First-principles data

Q: What does HSE06 (relaxed in HSE06) give for amorphous InGaZnO4 (quenching rate = 270 K/ps) containing one interstitial O2 molecule (at a site beside a void where it rests at charge 0 as a triplet O2 molecule, with O bonded to no metal, and O bonded to no metal) (remark: a learned potential made the glass; not checked against measurements, and a related check on crystals missed; one site in one model)?
A: The U_eff is 0.69 eV.

Q: What does HSE06 give for B on Si's site next to P on Si's site in α-quartz SiO2 in P3221 (charge -1, spin 1/2, about C1 symmetry, nucleus: B with 4 O at 1.46 to 1.49 Å, part of the defect, 2.83 Å from the atom with the most spin) (remark: this charge is never the stable one; in a test radical the isotropic part was over 25% off the all-electron value)?
A: The ¹¹B Fermi contact term A_iso is -5.03 MHz and the b(¹¹B) (A∥ = a + 2b) is 1.33 MHz.

Q: What does PBEsol + Boltzmann transport with a constant mean free path give for YAlSi in Cmcm (r2SCAN structure, axes a < c < b) (remark: not checked against measurements)?
A: The transverse orbital magnetoresistance ratio averaged over three axes for field times mean free path of 100 T nm is 1.3 %, the transverse orbital magnetoresistance ratio averaged over three axes for field times mean free path of 1000 T nm is 40 %, the orbital LMR at B × MFP = 100 T nm (mean of three axes) is 0.48 % and the orbital LMR at B × MFP = 1000 T nm (mean of three axes) is 16 %.

Q: What does r²SCAN+rVV10 give for a C atom (in C3H9Si; bonded to 3 H and Si; one of 3 alike) of the adsorbed product of the step N-H* + SiMe3(NMe2) → N-SiMe3* + HNMe2 on β-Si3N4 (10-10) with surface densities of 4.5 nm⁻² for NH2 and 4.5 nm⁻² for NH (coverage 0.76 per nm²) (remark: the product may have lower forms)?
A: The C–H bond length is 1.09 Å, the C–Si bond length is 1.87 Å and the perpendicular height above the outermost heavy atom of the adsorbate-free substrate is 0.9 Å.

Task: estimate the PBE0-D3(BJ) result for the gas-phase reaction ZrCp2Et2 → ZrCp2HEt + C2H4 (remark: not checked against measurements).
Answer: enthalpy of reaction at 298 K 104.1 kJ/mol and ΔS of reaction at T = 298 K and p = 1 bar 148 J/(mol K)

Task: estimate the ωB97M-V//ωB97X-D3(BJ) result for the gas-phase dissociation AlMe(NEtMe) → Al(NEtMe) + CH3 (remark: not checked against measurements).
Answer: ΔE_diss(0 K) 1.53 eV

Task: estimate the r²SCAN ΔSCF on r²SCAN+rVV10 geometries result for an O atom (in HO2; bonded to H and O, and to Zr of the surface) of reacted H2O2 (split into HO2 (on Zr) and H (on O)) on clean (-111)-oriented monoclinic ZrO2 surface (coverage 0.75 per nm²) (remark: its lab check passed, but had no case like this; other products may be lower).
Answer: initial-state part of BE(O 1s) − BE(substrate O 1s) 2.48 eV

Task: estimate the RPBE on r²SCAN+rVV10 geometries result for Ta/h-BN (one Ta atom, pristine unsupported monolayer) (remark: not checked against measurements; assumes that the spin changes freely).
Answer: barrier to cross the sheet from its landing position 3.26 eV

Task: estimate the r2SCAN result for a S dopant on a C site (S(C)) in 4H-carborundum in P6_3mc (in its lowest form at each charge) (remark: not checked against measurements).
Answer: lowest eigenvalue of the elastic dipole tensor in charge state +2, with the Fermi level at the VBM (positive for lattice expansion) 8.0 eV, P_2 (principal elastic dipole components ordered P_1 ≤ P_2 ≤ P_3, positive = expansive), q = +2, E_F = E_VBM 17.1 eV and largest principal elastic dipole component, q = +2, Fermi level referenced to and set at the VBM (positive sign for lattice dilation) 17.1 eV

Task: estimate the r²SCAN on r²SCAN+rVV10 geometries result for a freestanding (010)-oriented HfO2 thin film 5 cation layers thick, cut from the ferroelectric orthorhombic Pca2_1 phase (polar axis c, bare) (remark: not checked against measurements).
Answer: energy of the parent bulk crystal relative to the bulk monoclinic (P21/c) phase 61.7 meV per cation

Q: What does optB88-vdW//r²SCAN+rVV10 give for the reaction MoOF4 → MoOF3* + F* at a full inhibitor layer of bis(dimethylamino)dimethylsilane (bound by SiMe2(NMe2)2 → SiC6H17N2* + ½ H2; 2.0 per nm²), less one molecule per cell, on bare Mo(110) (1.54 nm² cell) (remark: not checked against measurements)?
A: The E_TS − E(separated reactants) is -3.98 eV, the reaction barrier from the adsorbed state is 0.08 eV and the reaction energy before product desorption, relative to the separated reactants is -4.35 eV.

Q: What does transition-state theory on r²SCAN+rVV10 give for the reaction O-H* + Ru(EtCp)2 → O-Ru(EtCp)* + EtCpH (Ru(EtCp)2 = bis(ethylcyclopentadienyl)ruthenium) at a full inhibitor layer of pyridine (bound by pyridine + H* → C5H6N*; 1.4 per nm²), less one molecule per cell, on a-TiO2 slab with 4.1 surface OH per nm² (1.46 nm² cell, gas at 10 Pa) (remark: not checked against measurements; one patch of a glass that a learned potential made; with estimated vibrations)?
A: The Arrhenius activation energy at 250 °C, relative to the adsorbed state is 1.72 eV, the log10 of the frequency factor for reaction of the adsorbed molecule in s⁻¹ at 250 °C is 13.0, the common logarithm of the forward reaction rate coefficient (per second, from the adsorbed state) at 250 °C is -3.6, the lg(k_rev/s⁻¹), T = 250 °C is 8.0, the E_a,des of the gaseous product at 250 °C (Arrhenius) is 0.85 eV and the log10 of the pre-exponential factor for product desorption in s⁻¹ at 250 °C is 18.3.

Task: estimate the optB88-vdW//rev-vdW-DF2 result for an adlayer of atomic N on Si-terminated MnP-type RhSi(011) (axes b < a < c) (1.58 nm² cell) (remark: not checked against measurements).
Answer: integral formation energy per adsorbate at 0.6 nm⁻², referred to gaseous N2 0.66 eV

Q: What does r²SCAN+rVV10 give for the band of the Si-Si stretch of SiH3 bonded to Si (mixed with the motion of the slab's own bonds; one mode per cell) at the reacting site after the step SiH4(g) → SiH3* + H* (at an adatom and the nearest rest atom (bare Si and bare Si)) on clean Si(111)-2×2 with adatoms (1.5 nm² cell) (remark: not checked against measurements; this method's intensities are noisy on Si and Ge, and weak ones by twofold or more; the product may have lower forms)?
A: The IR intensity per cell with the field normal to the surface is 0.1 km/mol.

Q: What does r²SCAN ΔSCF on r²SCAN+rVV10 geometries give for a surface Ru atom (bonded to 9 Ru, and to C of the adsorbate; level with the adsorbate-free surface's top heavy atom; one of 3 alike) beside the adsorbed product of the step OMe* → O* + CH3* (earlier: OMe is adsorbed alone) on bare Ru(0001) (coverage 0.99 per nm²) (remark: the product may have lower forms)?
A: The E_B(Ru 3d5/2) (E_F = 0, calibrated to one experimental line) is 279.80 eV, the Ru 3d5/2 relative binding energy (substrate line set to zero) is -0.19 eV, the initial-state part of BE(Ru 3d5/2) − BE(substrate Ru 3d5/2) is -0.15 eV and the screening component of the substrate-referenced ruthenium 3d5/2 binding-energy shift is -0.04 eV.

Task: estimate the transition-state theory on r²SCAN+rVV10 result for trimethylaluminium adsorbed on a full inhibitor layer of (dimethylamino)trimethylsilane (bound by SiMe3(NMe2) + H* → SiC3H9* + C2H7N; 2.7 per nm²), less one molecule per cell, on a-Al2O3 slab with 7.2 surface OH per nm² (1.11 nm² cell) (remark: not checked against measurements; one patch of a glass that a learned potential made; the slab has a lower form; with estimated vibrations).
Answer: Arrhenius E_a for molecular desorption at 250 °C 1.77 eV, log10 of the frequency factor for molecular desorption in s⁻¹ at 250 °C 19.0, log10 k_des (k_des in s⁻¹) for desorption of the intact molecule at 150 °C -2.1, log10 k_des (k_des in s⁻¹) for desorption of the intact molecule at 250 °C 1.9 and log10 k_des (k_des in s⁻¹) for desorption of the intact molecule at 350 °C 4.7